At the DFT (LDA) level, ordered K0.5Na0.5H in P4/mmm shows a theoretical E_g of 2.13 eV.
At the PBEsol+DMFT level, the IrMn2Hf3(110) surface in P4/mmm (film 8.9 angstroms in thickness) shows a largest long-lived d-shell local moment in the paramagnetic state of 2.291 μ_B and a largest instantaneous d-shell magnetic moment of 2.816 μ_B.
According to DFT (LDA), spinel Sn3N4 in Fd-3m (remark: doubtful) has a directionally averaged hole effective mass (harmonic mean) of 0.828 m0.
According to hybrid DFT (HSE06), a neutral Hf vacancy in HfWSi in Pnma (24-atom cell) has a density of states N(E) averaged over approximately E_F ± 0.4 eV of 0.233 states/eV per atom.